First-principles data

formula & space group & case & functional & remark & net magnetic moment [μB/atom] \\
\hline
Li$_{4}$Nb$_{3}$Mn$_{3}$Te$_{2}$O$_{16}$ & Cm & uniaxial strain ε = -1.2% along [010] & r²SCAN & not the ground state & 0.5 \\
Fe$_{5}$Ni & R-3m & +1.6% (11-20) biaxial strain & PBE & - & 2.3 \\
SrNi$_{6}$B$_{4}$ & P-3m1 & - & PBE & - & 0.0 \\
NaCr$_{8}$O$_{13}$ & R-3 & - & PBE+U & - & 1.0 \\
Cu$_{8}$CrO$_{6}$ & P6$_{3}$cm & - & PBE+U & - & 0.1 \\
WVS2Se2 & P3m1 & +1% biaxial strain in the (0001) plane & vdW-DF-cx & - & 0.1 \\
Mn$_{3}$NiN & Pm-3m & - & r²SCAN & - & 2.0 \\
V$_{2}$Si$_{3}$C$_{3}$Sn$_{2}$ & P3m1 & - & rev-vdW-DF2 & - & 0.4 \\